When monoclinic RuSe2 (ruthenium diselenide) (C2/m, #12) is calculated with HSE06+D3, the calculated smallest direct gap is 0.813 eV.

We ran HSE06 on a thin film exposing the (11-20) face of Rb2K2BeAs2 (about 8 Å thick (on the ordered crystal's own axes)) and found that its calculated smallest direct gap is 0.742 eV.

When Ga3PAs2 (C2221) is calculated with HSE06, the calculated smallest direct gap is 1.740 eV.

When Cd5S3Te2 (R3m) is calculated with HISS, the calculated smallest direct gap is 1.005 eV and the hole mass (harmonic mean over directions) is 0.327 m_e.

When MgB2C2 (Pnnm) is calculated with mBEEF, the calculated smallest direct gap is 2.121 eV.

Measurements on bulk LiGaO2 (orthorhombic, Pna21) find a band gap of 5.6 eV. When a (110) slab of tetragonal LiGaO2 (lithium metagallate) (I-42d, #122) (7.9 Å film) is calculated with HSE06, the calculated smallest direct gap is 4.375 eV.

When monoclinic SrAgBiSe3(010) (P21/m, #11) (10.4 Å film) is calculated with r2SCAN, the calculated smallest direct gap is 1.718 eV.

When tetragonal Sc2InAlN4 (P4mm, #99) is calculated with HSE06, the calculated smallest direct gap is 1.480 eV.